DFT results

Compound  Symmetry  System  Method  Density of states within about 0.4 eV of the Fermi level [states/eV per atom]
NiPd8In5  Amm2  -  SOGGA  0.445
Ti2Pt3S3Se7  P3m1  +5.4% shear strain between [11-20] and [1-100]  GFN1-xTB (tight binding)  0.858